| compound | case | theory | remark | result |
|---|---|---|---|---|
| F-terminated wurtzite ZnO(10-10) with 11.9 F/nm² | ligand transfer F* + Al(CH3)3 → CH3* + AlF(CH3)2, which hands CH3 to a top Zn atom (originally bonded to 4 F and 1 O), 1.34 nm² supercell | r2SCAN+rVV10 | not checked against measurements; the surface is metastable, as it has a lower form | adsorption energy before reaction (negative if bound) -1.29 eV; energy of the separated products relative to the separated reactants -0.53 eV; reaction energy from the separated reactants to the adsorbed products, before desorption -2.14 eV; desorption energy of the gaseous reaction product 1.61 eV; ΔE (separated reactants → separated products, most stable surface structure found) -0.71 eV |
| bare GaAs(001)-c(4×4) (β structure) | reaction Zn(CH3)2(g) → ZnCH3* + CH3* (dissociative adsorption) at the two atoms of one dimer (bare As and bare As), dimer in the middle position of its block, in-plane cell area 1.28 nm² | RPBE//r2SCAN+rVV10 | not checked against measurements | adsorption energy before reaction (negative if bound) 0.33 eV |
| alpha-AlF3(11-20) | ligand transfer F* + Sn(acac)2 → acac* + SnF(acac), which hands acac to a top Al atom (originally bonded to 5 F), 1.39 nm² supercell | ωB97M-V//r2SCAN+rVV10 | not checked against measurements | adsorption energy before reaction (negative if bound) -2.52 eV; energy of the separated products relative to the separated reactants -1.72 eV; reaction energy from the separated reactants to the adsorbed products, before desorption -2.03 eV; desorption energy of the gaseous reaction product 0.30 eV |
| clean Si(001)-2×1, strained by −3.0% in its plane | reaction GeH4(g) → GeH3* + H* (dissociative adsorption) at the two atoms of one dimer (bare Si and bare Si), 2.22 nm² cell | r2SCAN+rVV10 | not checked against measurements | adsorption energy before reaction (negative if bound) -0.46 eV; ΔE_rxn from the separated reactants to the product -2.35 eV |